{"compound": "HfSbTe4", "space_group": "#164", "system": "C2/m-ordered, unlike-pair fraction 0%", "method": "r2SCAN+D3(BJ)", "density [g/cm³]": 7.002, "mean distance to the nearest neighbour [Å]": 2.931}